Sc2Rh5SiB2 (space group P4/mbm); r2SCAN; volume 12.9 A^3/atom
Sr2Ag6In (space group Cmcm); r2SCAN; volume 22.6 A^3/atom